{"formula": "gaseous SnO2", "case": "name: tin dioxide", "xc": "ωB97X-D3(BJ)", "Sn-O distance (center to ligand) [Å]": 1.794, "O-Sn-O angle [degrees]": 180}
{"formula": "ZnInGaO4", "sg": "R3m", "case": "Ga vacancy, ordered model, charge -3, no free-carrier scattering, 1e20 defects/cm³, 300 K, relaxation-time approximation", "xc": "r2SCAN + T-matrix and Boltzmann transport", "remark": "this method missed its lab check on dopants that give free carriers; the defect's scattering is probably a little low; the real, disordered material conducts heat much less well; a lower structure may have been missed; this charge state may not be the stable one", "phonon frequency (below which 50% of the heat is carried) [THz]": 1.3, "phonon mean free path (below which 50% of the heat is carried) [nm]": 240}
{"formula": "atomic P on Mo(321)", "xc": "r2SCAN+rVV10//rev-vdW-DF2", "remark": "the same calculation in rev-vdW-DF2 missed its lab check", "formation energy (against PH3(g) and H2(g)) [eV]": -2.86}
{"formula": "coherent periodic TiO2/HfO2 multilayer in the anatase structure with (001)-oriented layers", "case": "2 and 2 cation planes in turn, stress-free, space group P21/m, the ideal anatase cell's axes a ≤ b", "xc": "DFT-PBEsol", "remark": "the same calculation in PBEsol on the r2SCAN+rVV10 structure missed its lab check", "optical permittivity along a": 5.24, "optical permittivity along b": 5.11, "optical permittivity along c": 4.88}